{"compound": "W2RuCu", "space_group": "I4/mmm", "system": "on the lattice of Ta2RuCu", "method": "r2SCAN", "average DOS within approximately ±0.2 eV of the Fermi level [states/eV per atom]": 0.917, "mean carrier speed at the Fermi energy [10⁵ m/s]": 3.566, "orientationally averaged unscreened plasma frequency [eV]": 5.078, "ab-plane unscreened plasma frequency [eV]": 5.228, "ωp ∥ c [eV]": 4.766, "ρ0λ averaged over transport directions [10⁻¹⁶ Ω m²]": 9.048}
{"compound": "AgCu2Al", "space_group": "No. 187", "method": "PBEsol", "average DOS within approximately ±0.2 eV of the Fermi level [states/eV per atom]": 0.354, "mean carrier speed at the Fermi energy [10⁵ m/s]": 9.276, "orientationally averaged unscreened plasma frequency [eV]": 8.101, "ab-plane unscreened plasma frequency [eV]": 8.417, "ωp ∥ c [eV]": 7.430, "ρ0λ averaged over transport directions [10⁻¹⁶ Ω m²]": 8.132}
{"compound": "rock-salt ZrC", "space_group": "Fm-3m", "system": "at 6 GPa", "method": "LDA", "average DOS within approximately ±0.2 eV of the Fermi level [states/eV per atom]": 0.149}
{"compound": "bcc Rb", "system": "biaxial ε∥ = +0.8%, (001) plane", "method": "WC", "average DOS within approximately ±0.2 eV of the Fermi level [states/eV per atom]": 0.887, "mean carrier speed at the Fermi energy [10⁵ m/s]": 7.324}
{"compound": "D022 TaGa3", "system": "constrained to the TaAl3 lattice", "method": "PBE", "average DOS within approximately ±0.2 eV of the Fermi level [states/eV per atom]": 0.227}
{"compound": "TaTiSi", "space_group": "No. 156", "method": "PBE", "average DOS within approximately ±0.2 eV of the Fermi level [states/eV per atom]": 0.861, "mean carrier speed at the Fermi energy [10⁵ m/s]": 3.172}
{"compound": "HfAu2Zn", "space_group": "Fm-3m", "method": "PBEsol", "average DOS within approximately ±0.2 eV of the Fermi level [states/eV per atom]": 0.407, "shear modulus (VRH average) [GPa]": 22.91, "aggregate Young's modulus Y (VRH) [GPa]": 65.60, "C11 [GPa]": 168.2, "C12 [GPa]": 155.1, "C44 [GPa]": 49.26}
{"compound": "WC-type MoP", "method": "LDA (VWN)", "average DOS within approximately ±0.2 eV of the Fermi level [states/eV per atom]": 0.386, "mean carrier speed at the Fermi energy [10⁵ m/s]": 6.272, "orientationally averaged unscreened plasma frequency [eV]": 5.575, "ab-plane unscreened plasma frequency [eV]": 5.275, "ωp ∥ c [eV]": 6.130, "ρ0λ averaged over transport directions [10⁻¹⁶ Ω m²]": 10.89}
{"compound": "hexagonal NiSb", "method": "r2SCAN", "average DOS within approximately ±0.2 eV of the Fermi level [states/eV per atom]": 0.454, "mean carrier speed at the Fermi energy [10⁵ m/s]": 6.545}
{"compound": "δ-TiH2", "system": "1.5 GPa", "method": "PBE", "average DOS within approximately ±0.2 eV of the Fermi level [states/eV per atom]": 0.579, "mean carrier speed at the Fermi energy [10⁵ m/s]": 1.907}
{"compound": "AlB2-type ScB2", "system": "biaxial ε∥ = -1.6%, (10-10) plane", "method": "PBE", "average DOS within approximately ±0.2 eV of the Fermi level [states/eV per atom]": 0.302, "mean carrier speed at the Fermi energy [10⁵ m/s]": 6.027, "strain-induced change in total energy [meV/atom]": 8.012, "mean in-plane stress (negative in compression) [GPa]": -8.339}
{"compound": "rock salt TiC", "method": "rev-vdW-DF2", "average DOS within approximately ±0.2 eV of the Fermi level [states/eV per atom]": 0.150, "mean carrier speed at the Fermi energy [10⁵ m/s]": 5.629, "orientationally averaged unscreened plasma frequency [eV]": 3.528, "ρ0λ averaged over transport directions [10⁻¹⁶ Ω m²]": 23.97}